Simulation summary

crystal  space group  functional  volume [Å³/atom]
tetragonal Cd2AsI  I-42d  r2SCAN+rVV10  33.3
rhombohedral CaCdSe2  R-3m  DFT-r2SCAN  24.6
CrAu7Bi  P2/m  DFT-r2SCAN  19.1
Ti3Ni5B2  P4/mbm  DFT-r2SCAN  11.0